Relaxed structures from a DFT study of SiMe2(NMe2)2 adsorbed on amorphous HfO2 with 6.7 F per nm²

They can include metastable forms and reference structures, such as a clean host or a free molecule. Learned potentials proposed many of the starting structures, and made any amorphous part.

A slab (C6F8H24Hf28N2O55Si), relaxed in r2SCAN+rVV10 with the first 49 atoms held:
124
Lattice="11.0452 0 0 -0.3012 10.8186 0 0 0 34" pbc="T T F"
H 3.936 6.808 5
O 4.146 7.473 5.655
H 0.503 1.544 6.021
H 2.618 3.776 6.006
O 1.034 0.885 6.479
O 1.971 3.436 6.627
H 6.892 8.544 6.691
O 1.544 9.102 6.869
O 9.528 8.735 7.066
Hf 3.057 7.979 7.209
H 4.377 10.627 7.22
O 2.018 6.307 7.3
O 4.565 9.685 7.311
O 6.901 8.257 7.61
Hf -0.088 9.996 7.559
O 10.165 4.413 7.75
Hf 2.333 1.742 7.914
O 4.261 1.958 7.916
Hf 1.026 4.792 7.981
H 6.879 6.044 7.958
O 9.872 0.572 8.287
O 6.962 5.309 8.578
O 7.571 2.533 8.751
Hf 8.725 8.243 8.782
O 1.72 0.124 8.932
Hf 5.617 9.168 9.042
O 1.548 3.061 9.13
Hf 8.717 4.309 9.109
O 3.958 7.954 9.117
Hf 5.618 2.347 9.356
O 9.403 6.454 9.389
O 10.53 9.066 9.431
O 5.564 0.263 9.567
Hf 8.797 1.012 9.78
O 7.66 9.826 9.836
O 0.983 5.385 9.872
O 5.046 4.194 9.951
O 6.887 7.56 9.973
O 9.74 2.813 10.215
Hf 6.206 5.764 10.69
O 1.466 8.172 10.661
Hf 0.733 10.249 10.7
Hf -0.152 6.857 10.828
Hf 0.517 3.438 10.92
O 7.726 4.499 10.956
O 4.279 2.079 11.061
O 6.846 1.814 11.203
Hf 3.387 7.977 11.179
O 5.192 9.052 11.168
O 9.956 0.183 11.252
O 0.985 1.499 11.354
O 4.185 6.147 11.371
O 10.296 5.042 11.61
O 2.771 10.18 11.561
Hf 5.176 0.317 11.652
Hf 4.039 3.944 11.832
O 9.404 8.118 11.815
Hf 7.381 8.725 11.751
O 2.051 4.089 12.198
O 6.869 6.845 12.388
O 6.698 10.463 12.549
Hf 7.39 3.182 12.608
O 5.785 4.4 12.661
O 0.416 9.897 12.723
O 0.408 6.849 12.928
Hf 10.732 1.068 12.979
O 2.963 8.108 13.241
O 8.805 1.784 13.31
O -0.044 3.146 13.252
O 4.373 0.227 13.506
O 3.809 2.768 13.588
Hf 10.311 5.119 13.594
Hf 2.229 10.122 13.718
O 8.321 4.728 13.765
Hf 10.128 8.608 13.757
O 7.888 8.655 13.939
O 1.507 1.193 14.047
O 6.458 1.938 14.104
Hf 1.935 3.284 14.136
Hf 7.823 0.256 14.249
Hf 7.515 6.61 14.235
O 9.536 10.508 14.32
O 3.301 5.236 14.382
Hf 1.884 6.871 14.401
O 9.504 6.81 14.627
F 5.497 7.185 14.739
O 0.85 5.016 14.859
O 0.92 8.608 14.876
Hf 4.677 1.581 14.989
F 5.833 10.616 15.364
F 2.991 10.764 15.593
H 9.077 2.89 15.744
F 5.203 3.659 15.676
Hf 4.634 5.601 15.742
F 2.886 2.617 15.913
F 6.798 5.65 15.952
H 7.366 3.007 16.127
F 3.169 7.135 16.055
H 10.373 1.007 16.307
C 8.314 2.605 16.472
N 8.272 1.12 16.562
H 6.155 9.044 16.949
C 9.621 0.691 17.029
H 9.383 10.425 17.104
N 5.406 1.291 17.443
H 8.578 3.051 17.438
H 4.103 10.218 17.52
F 4.294 5.403 17.617
Si 7.028 0.538 17.735
H 7.721 9.108 17.776
C 6.698 9.493 17.779
H 3.406 0.795 17.925
H 6.021 3.283 17.918
C 4.397 0.356 18.034
H 9.86 1.139 17.999
H 4.284 3.007 17.952
C 5.25 2.569 18.192
H 6.245 9.157 18.715
H 4.594 0.205 19.103
H 5.292 2.396 19.271
C 7.582 1.072 19.442
H 7.854 2.125 19.525
H 8.441 0.475 19.752
H 6.788 0.882 20.169
